Zr3STe5 (P3m1), -1% biaxial strain in the (0001) plane / PBE+D3(BJ) / volume per atom 27.0 Å³ per atom
Sc4AlN5 (C2/m) / r2SCAN meta-GGA (remark: without LO-TO splitting) / top zone-centre optical mode 672 1/cm
HgSTe5Zn5 (P3m1) / r2SCAN meta-GGA (remark: doubtful: the gap is so narrow that the bands may be inverted) / hole effective mass (harmonic mean over directions) 0.255 m_0
H2KLiO2 (Amm2), at p = 6 GPa / DFT (PBE) / m_e* 0.58 m_0
MoPdGe (P-62m) / PET-OMAD-S (machine-learned potential) / ΔE_f -0.19 eV/atom
Ge2SiN4 (Pm) / HSE06@PBE / computed smallest direct gap 4.406 eV
B82 InNi2 / DFT (PBEsol) / ΔE_f -0.06 eV/atom
N2OZr2 (I4/mmm) / DFT (PBE) (remark: without LO-TO splitting) / top zone-centre optical mode 729 1/cm
Si3CGe2 (Imm2), +2% uniaxial strain along [010] / DFT (PBE) / density of states within about 0.2 eV of the Fermi energy 0.085 states/eV per atom / E_strained − E_unstrained 3.947 meV per atom / σ (uniaxial, tension positive) 3.668 GPa
TiC (F-43m), on the lattice of SnC / DFT (PBEsol) / mean distance to the closest neighbouring atom 2.180 Å / avg. NN distance at the Ti site (4 neighbors) 2.180 Å
CsF6Pb2Rb (P4/mmm) / PET-MAD-S 1.6 (machine-learned potential) / frequency of the lowest Γ-point optical mode (negative values denote imaginary frequencies) -64.71 1/cm
BaBiFeO6Pb (F-43m), magnetic moments reversed on every other (001) plane / DFT (PBEsol) / magnetic moment per atom 0.00 Bohr magnetons per atom
PrCo9Si4 (I4/mcm) / DFT (PBE) / volume per atom 12.3 Å³ per atom
Ba2O9SrTi3 (P4mm), (100) plane strained biaxially by +0.5% / PET-MAD-S 1.6 (machine-learned potential) / volume per atom 12.7 Å³ per atom
6R-PbI2 (R-3m) / GW (G0W0 from PBEsol) / computed E_g 3.09 eV; vs experimental value: PbI2 (P-3m1): band gap 2.4 eV
AlAsB2N2 (Cm) / revPBE+D3(BJ) / density of states within about 0.2 eV of the Fermi energy 0.143 states/eV per atom